First-principles data

Q: What does DFT-r2SCAN give for Co4NiCu intermetallic (space group #174)?
A: The longitudinal wave speed cL in a polycrystal is 5.776 km/s, the transverse wave speed cT in a polycrystalline solid is 2.793 km/s and the Debye characteristic temperature from elastic data is 422.9 K.

Task: estimate the DFT-HSE06 result for YTiNbIr2 intermetallic (space group #119).
Answer: density of states within about 0.2 eV of the Fermi energy 0.505 states/eV per atom, isotropic shear modulus μ (Hill approximation) 53.98 GPa, Young's modulus E in the Hill approximation 146.7 GPa, elastic tensor component C11 252.8 GPa, elastic tensor component C12 124.7 GPa and elastic tensor component C13 136.5 GPa

Task: estimate the DFT-PBEsol result for NiZnC6N6 (space group #225).
Answer: isotropic shear modulus μ (Hill approximation) 13.29 GPa, Young's modulus E in the Hill approximation 37.02 GPa, elastic tensor component C11 103.4 GPa, elastic tensor component C12 34.51 GPa and elastic tensor component C44 6.12 GPa

Q: What does DFT-PBEsol give for Hf5ZrSn2Ge (space group Amm2)?
A: The density of states within about 0.2 eV of the Fermi energy is 0.355 states/eV per atom.

Q: What does PET-MAD-S 1.6 (machine-learned potential) give for YPdGa intermetallic (space group #189)?
A: The elastic tensor component C44 is 50.90 GPa, the ν_VRH is 0.343, the longitudinal wave speed cL in a polycrystal is 4.232 km/s, the transverse wave speed cT in a polycrystalline solid is 2.068 km/s and the Debye characteristic temperature from elastic data is 256.5 K.

Q: What does rev-vdW-DF2 give for ZrP2O6H2 (space group #164) ((0001) in-plane biaxial strain of +1.6%)?
A: The calculated minimum direct band gap is 4.022 eV.

Q: What does DFT-r2SCAN give for MgB2GeN4 (space group #121)?
A: The cell volume per atom is 8.5 Å³/atom.

Task: estimate the rVV10 result for C3H3BrN2S3 (space group #11).
Answer: CBM effective mass 3.62 m₀

Q: What does DFT-r2SCAN give for NaB6C (space group Amm2) (+1% biaxial strain in the (001) plane) (remark: doubtful)?
A: The hole effective mass mh* harmonically averaged over directions is 0.495 m₀.

Task: estimate the r²SCAN+D3(BJ) result for C8H18N2Te4 (space group #12) (external pressure of 1 GPa).
Answer: frequency of the lowest Γ-point optical mode (negative values denote imaginary frequencies) -56.74 cm⁻¹

Task: estimate the DFT (LDA) result for Co2PtCu (space group Pmmm).
Answer: Debye characteristic temperature from elastic data 420.7 K

Task: estimate the rev-vdW-DF2 result for ZrOI2 (space group R3m).
Answer: bulk elastic modulus 45 GPa